{"formula": "Ni2CuAl", "sg": "I4/mmm", "case": "-0.5% biaxial strain in the (001) plane", "xc": "r²SCAN", "density of states N(E) averaged over approximately EF ± 0.2 eV [states/eV per atom]": 0.315, "mean carrier speed at the Fermi energy [10⁵ m/s]": 6.930, "strain energy [meV per atom]": 0.303, "average in-plane stress (tensile positive) [GPa]": -0.766}
{"formula": "ReFeB2", "sg": "Amm2", "case": "on the lattice of MnFeB2", "xc": "MS-B86bl", "density of states N(E) averaged over approximately EF ± 0.2 eV [states/eV per atom]": 0.507, "mean carrier speed at the Fermi energy [10⁵ m/s]": 3.980, "spin polarization near the Fermi level [%]": -32.67, "maximum spin magnetic moment on a single atom [μB]": 1.477}
{"formula": "tetragonal YAsTe", "sg": "P4/nmm", "case": "under 4.5 GPa", "xc": "GGA-PBEsol", "density of states N(E) averaged over approximately EF ± 0.2 eV [states/eV per atom]": 0.339}
{"formula": "Ni2In3", "sg": "P-3m1", "xc": "M06-SX", "density of states N(E) averaged over approximately EF ± 0.2 eV [states/eV per atom]": 0.238}
{"formula": "tetragonal GaCa2Sr", "sg": "P4/mmm", "xc": "HSE12s", "density of states N(E) averaged over approximately EF ± 0.2 eV [states/eV per atom]": 0.791, "isotropic shear modulus μ (Hill approximation) [GPa]": 14.63, "E_Hill [GPa]": 35.48, "elastic modulus C11 [GPa]": 43.11, "elastic modulus C12 [GPa]": 6.72, "elastic modulus C13 [GPa]": 13.20}
{"formula": "tetragonal PdMo8", "sg": "I4/mmm", "xc": "HSE", "density of states N(E) averaged over approximately EF ± 0.2 eV [states/eV per atom]": 0.689}
{"formula": "Ti3Rh", "sg": "Pm-3n", "xc": "OFR2", "density of states N(E) averaged over approximately EF ± 0.2 eV [states/eV per atom]": 1.441}
{"formula": "tetragonal Al2Rh3Fe", "sg": "P4/mmm", "xc": "PBEsol+SOC", "density of states N(E) averaged over approximately EF ± 0.2 eV [states/eV per atom]": 0.534, "maximum spin magnetic moment on a single atom [μB]": 3.129, "maximum absolute local orbital moment [μB]": 0.066}
{"formula": "trigonal Lu2MgC2", "sg": "P-3m1", "xc": "GGA-PBEsol", "density of states N(E) averaged over approximately EF ± 0.2 eV [states/eV per atom]": 0.051}
{"formula": "In2ZrTi", "sg": "P4mm", "xc": "r²SCAN", "density of states N(E) averaged over approximately EF ± 0.2 eV [states/eV per atom]": 0.828, "mean carrier speed at the Fermi energy [10⁵ m/s]": 3.183, "Drude plasma energy ħω_p averaged over directions [eV]": 3.908, "in-plane Drude plasma frequency [eV]": 4.099, "unscreened plasma frequency along c [eV]": 3.494, "direction-averaged ρλ [10⁻¹⁶ Ω m²]": 13.71}
{"formula": "TiPt2S2Se4", "sg": "P3m1", "xc": "optB88-vdW", "density of states N(E) averaged over approximately EF ± 0.2 eV [states/eV per atom]": 0.203}
{"formula": "orthorhombic CuZr2P", "sg": "Amm2", "xc": "HSE", "density of states N(E) averaged over approximately EF ± 0.2 eV [states/eV per atom]": 0.420, "mean carrier speed at the Fermi energy [10⁵ m/s]": 5.361}
{"formula": "trigonal Al3CuMo4", "sg": "P3m1", "xc": "GGA-PBEsol", "density of states N(E) averaged over approximately EF ± 0.2 eV [states/eV per atom]": 0.779}
{"formula": "hexagonal Al3CoNb3Ge2", "sg": "P-62m", "xc": "HSE", "density of states N(E) averaged over approximately EF ± 0.2 eV [states/eV per atom]": 0.237}
{"formula": "orthorhombic PtRhWV", "sg": "Pmmm", "xc": "HSEsol", "density of states N(E) averaged over approximately EF ± 0.2 eV [states/eV per atom]": 0.385, "mean carrier speed at the Fermi energy [10⁵ m/s]": 7.453, "isotropic shear modulus μ (Hill approximation) [GPa]": 182.2, "E_Hill [GPa]": 459.9, "ν_VRH": 0.262, "isotropic aggregate VP [km s⁻¹]": 5.949}
{"formula": "RbLiZnF6", "sg": "P312", "case": "+1.5% uniaxial strain along [0001]", "xc": "LAK", "remark": "doubtful: the average over energy may be far from the value at the Fermi level itself, and can even change the other way", "density of states N(E) averaged over approximately EF ± 0.2 eV [states/eV per atom]": 1.130}
{"formula": "Cr2FeAl", "sg": "Pmmm", "xc": "r²SCAN", "remark": "doubtful: it relaxed to a cell whose proportions differ from the given one's by over 8%", "density of states N(E) averaged over approximately EF ± 0.2 eV [states/eV per atom]": 0.503, "mean carrier speed at the Fermi energy [10⁵ m/s]": 3.389, "spin polarization near the Fermi level [%]": -37.37, "maximum spin magnetic moment on a single atom [μB]": 2.937}
{"formula": "monoclinic IrCo5", "sg": "C2/m", "xc": "GGA-PBEsol", "density of states N(E) averaged over approximately EF ± 0.2 eV [states/eV per atom]": 1.314, "spin polarization near the Fermi level [%]": -40.96, "isotropic shear modulus μ (Hill approximation) [GPa]": 125.2, "E_Hill [GPa]": 320.9, "maximum spin magnetic moment on a single atom [μB]": 1.676, "ν_VRH": 0.281}
{"formula": "orthorhombic TiW2", "sg": "Cmmm", "xc": "MS2", "density of states N(E) averaged over approximately EF ± 0.2 eV [states/eV per atom]": 1.115}
{"formula": "cubic ZnPtAuHf", "sg": "F-43m", "xc": "GGA-PBEsol", "density of states N(E) averaged over approximately EF ± 0.2 eV [states/eV per atom]": 0.473, "mean carrier speed at the Fermi energy [10⁵ m/s]": 6.916, "isotropic shear modulus μ (Hill approximation) [GPa]": 15.29, "E_Hill [GPa]": 44.57, "Drude plasma energy ħω_p averaged over directions [eV]": 6.145, "direction-averaged ρλ [10⁻¹⁶ Ω m²]": 9.611}
{"formula": "tetragonal ordered Hf0.5Zr0.5Zn", "sg": "P4/mmm", "xc": "HSE", "density of states N(E) averaged over approximately EF ± 0.2 eV [states/eV per atom]": 0.202, "mean carrier speed at the Fermi energy [10⁵ m/s]": 3.985, "isotropic shear modulus μ (Hill approximation) [GPa]": 58.67, "E_Hill [GPa]": 150.4, "ν_VRH": 0.281, "isotropic aggregate VP [km s⁻¹]": 4.600}
{"formula": "hexagonal CuHf4GeC2", "sg": "P-6m2", "xc": "HSE", "remark": "doubtful: the average over energy may be far from the value at the Fermi level itself, and can even change the other way", "density of states N(E) averaged over approximately EF ± 0.2 eV [states/eV per atom]": 0.378}
{"formula": "orthorhombic SnRu3Sc2", "sg": "Cmmm", "xc": "OFR2", "density of states N(E) averaged over approximately EF ± 0.2 eV [states/eV per atom]": 0.693}
{"formula": "trigonal Ga2Ni2MgLa", "sg": "P-3m1", "xc": "HSE", "density of states N(E) averaged over approximately EF ± 0.2 eV [states/eV per atom]": 0.453, "isotropic shear modulus μ (Hill approximation) [GPa]": 37.80, "E_Hill [GPa]": 98.73, "elastic modulus C11 [GPa]": 162.8, "elastic modulus C12 [GPa]": 60.02, "elastic modulus C13 [GPa]": 46.05}